Computed values

formula, symmetry, case, theory, remark, result
Al(N(CH3)2)3Cl(ad) → Al(N(CH3)2)3(ad) + Cl(ad) on Al3Ti(110) (Al-terminated), -, -, RPBE//rev-vdW-DF2, this method puts whole depositions too far uphill, "energy change of the surface reaction, each species adsorbed on its own -0.36 eV"
gas-phase reaction AlMe3(NH2Me) → AlMe3 + MeNH2, -, -, a collision-limit estimate on CCSD(T)//PBE0-D3(BJ), not checked against measurements, log10 of the upper limit to the high-pressure-limit rate constant (s⁻¹) at 200 °C 5.9; log10 of the upper limit to the high-pressure-limit rate constant (s⁻¹) at 300 °C 8.0; log10 of the upper limit to the high-pressure-limit rate constant (s⁻¹) at 400 °C 9.4
solid In(py)Br3, -, "molecular crystal, space group Pbca, 8 formula units per primitive cell", r2SCAN+rVV10//rev-vdW-DF2, "the same calculation in rev-vdW-DF2 missed its lab check on differences between like compounds; the crystal's structure is less sure, from a coarse mesh", static sublimation energy without vibrational contributions 121.0 kJ mol⁻¹; latent heat of sublimation at 298 K 115.6 kJ mol⁻¹
reaction [Fe(H2O)6]³⁺ + CH2N5⁻ ⇌ [Fe(CH3N5)(OH)(H2O)4]²⁺ + H2O in aqueous solution, -, "ligand, in any protonation state: 5-aminotetrazolate", ωB97M-V/SMD//B3LYP-D4 with no outer waters, this method missed its lab check; the method's mean absolute error on like measurements is 8.1 log units, common logarithm of the equilibrium binding constant at 25 °C 17.6; standard Gibbs energy of reaction (ΔrG°) at 25 °C -100.6 kJ mol⁻¹
dissociation of adsorbed CH2CHCHCH2O into adsorbed CH2CHCHCH2 and O on Ru(10-11), -, -, harmonic transition-state theory on rev-vdW-DF2, this method missed its lab check on barriers, "log₁₀ of the forward rate constant kf (s⁻¹) at 200 °C 6.2; log₁₀ of the forward rate constant kf (s⁻¹) at 300 °C 7.6; log₁₀ of the forward rate constant kf (s⁻¹) at 400 °C 8.5; log10 kb (s⁻¹ per site, unit coverages) at 300 °C -0.8"
fragmentation of surface-bound MoO(H2O)(NH) into surface-bound MoO(NH) and H2O on the (001) face of beta-Mo2N terminated by molybdenum and nitrogen, -, -, r2SCAN+rVV10//rev-vdW-DF2, the same calculation in rev-vdW-DF2 missed its lab check, "ETS − EIS, with the adsorbed reactant as initial state 0.73 eV"
dinickel silicide, Pnma, "hydrogen at an interstitial site, minimum-energy configuration, H uptake from H2 gas", PBEsol on rescaled r2SCAN geometries, not checked against measurements, E_sol (no ZPE) 0.75 eV; energy of dissolution (r2SCAN ZPVE included) 0.76 eV
"amorphous WO3 slab with a surface OH density of 4.1 per nm², modeling the native oxide on tungsten", -, "reaction MoCl5 → MoCl4* + Cl* at a full inhibitor layer of (dimethylamino)trimethylsilane (bound by SiMe3(NMe2) + H* → SiC3H9* + C2H7N; 2.7 per nm²), less one molecule per cell,, A = 1.46 nm² per cell", HSE06-D3(BJ)//r2SCAN+rVV10, "not checked against measurements; from a constrained structure, not a true saddle; one patch of a glass that a learned potential made", "transition-state energy relative to the separated reactants -0.71 eV; activation barrier from the adsorbed state 0.29 eV; ΔETS, inhibited minus uninhibited surface, each at its best site 0.23 eV"
gaseous WF4(NH2), -, name: amidotetrafluorotungsten, r2SCAN-D4//ωB97X-D3(BJ), not checked against measurements, vertical ionization energy 8.57 eV; adiabatic ionization potential 8.19 eV; EA_v 0.72 eV; EA_ad 1.18 eV; VDE of the anion 1.85 eV
gaseous In(NH2)3, -, -, PBE0-D3(BJ), -, molecular dipole moment 2.71 D; HOMO level -6.85 eV; computed ε_LUMO − ε_HOMO 5.72 eV; zero-point vibrational energy (ZPVE) 196.4 kJ mol⁻¹; entropy at 298 K and standard pressure 353 J/(mol K); harmonic vibrational frequency of the most intense IR band 433 cm-1
gas-phase reaction BiPh3 + HF → BiPh2F + C6H6, -, -, CCSD(T)//PBE0-D3(BJ), not checked against measurements; the barrier from the reactants' complex may be much higher, "ΔH‡ (298 K), one step, relative to separated reactants 84.5 kJ mol⁻¹"
CHC adlayer on the Si/Ti-terminated C54-TiSi2(131) surface (a < b < c), -, in-plane cell area 1.11 nm², optB88-vdW//rev-vdW-DF2, not checked against measurements, "E_form per adsorbate (mean, 0.9 nm⁻², reference states CH4(g), H2(g)) 2.45 eV; E_form per adsorbate (mean, 1.8 nm⁻², reference states CH4(g), H2(g)) 2.44 eV; E_form per adsorbate (mean, 2.7 nm⁻², reference states CH4(g), H2(g)) 2.53 eV; E_form per adsorbate (mean, 4.5 nm⁻², reference states CH4(g), H2(g)) 2.71 eV; E_form per adsorbate (mean, 5.4 nm⁻², reference states CH4(g), H2(g)) 2.80 eV"
gaseous ZrF(OH)3⁺, -, "doublet, cation of: fluorotrihydroxozirconium", ωB97X-D3(BJ), -, d(Zr–F) 1.873 Å; minimum Zr–O distance between central atom and ligand 1.868 Å; maximum centre-to-ligand Zr–O distance 2.034 Å; minimum F-Zr-O angle 114 °; maximum F-Zr-O angle 119 °; smallest O–Zr–O valence angle 68 °
3C-silicon carbide, F-43m, "complex formed by boron on the silicon site and boron on the carbon site, energetically preferred configuration in each charge state", HSE06, not checked against measurements, "change in defect formation energy at -1.5% volumetric strain under hydrostatic deformation, charge state 0 -4 meV; change in defect formation energy at +1.5% volumetric strain under hydrostatic deformation, charge state 0 -3 meV; strain-induced change in formation energy of the defect in charge state 0, most favourable orientation, (001) biaxial strain of -2% -53 meV; strain-induced change in formation energy of the defect in charge state 0, most favourable orientation, (001) biaxial strain of +2% -37 meV; E_form(ε = -1%) − E_form(ε = 0), uniaxial σ ∥ [110], q = 0, lowest-energy orientation -14 meV; E_form(ε = +1%) − E_form(ε = 0), uniaxial σ ∥ [110], q = 0, lowest-energy orientation -1 meV"
α-cristobalite SiO2(101) with single silanols (one OH per surface Si) at 4.9 per nm², -, "reaction O-Hf(C5H5)(NMe2)2* + H2O → O-Hf(C5H5)(NMe2)(OH)* + HNMe2 (co-reactant's ligand exchange; following O-H* + HfCp(NMe2)3 → O-Hf(C5H5)(NMe2)2* + HNMe2; the grafted Hf is bonded to one O of the surface), A = 1.63 nm² per surface cell", rev-vdW-DF2//r2SCAN+rVV10, not checked against measurements, "adsorption energy of the reactant before it reacts (negative values mean binding) -0.72 eV; E(separated products) − E(separated reactants) -0.61 eV; energy of the adsorbed products relative to the separated reactants, before desorption -0.85 eV; energy required to desorb the gaseous product 0.25 eV"
InGaZnO4 in the amorphous phase, -, "O atom (bonded to 2 In and 2 Zn; 3.44 Å from the defect) at interstitial H (charge -1; as H on metal; nearest metals Zn at 1.6 Å, In at 2.0 Å, Zn at 2.5 Å, Zn at 2.5 Å and Ga at 3.0 Å)", r²SCAN, such values missed their lab check; a learned potential made the glass; usually not the lowest form at this charge, ¹⁷O quadrupolar coupling constant C_Q 2.14 MHz; EFG tensor asymmetry 0.85